Simulation summary

clean Si(001)-2×1, neutral S atom on Si's site, 2.36 nm² cell by r2SCAN+rVV10 (remark: this method missed its lab check; the reference's carrier lies at the surface, so it depends on that one's depth) → segregation energy from layer 9 to the surface layer, negative if favorable -3.10 eV, segregation energy from layer 9 to layer 2, negative if favorable -1.21 eV
clean Si(001)-2×1, calculated in a cell of four dimers, neutral Bi atom on Si's site, slab model with a 1.18 nm² lateral cell by HSE06-D3(BJ)//r2SCAN+rVV10 (remark: r2SCAN+rVV10 missed its lab check) → segregation energy from layer 9 to the surface layer, negative if favorable -2.12 eV, segregation energy from layer 9 to layer 2, negative if favorable -0.68 eV, ΔE(9→3) between dimer rows, negative when favorable -0.59 eV, ΔE_seg (L9 → L4, trough site between dimer rows), <0 favourable -0.54 eV, ΔE(9→6), negative when favorable -0.24 eV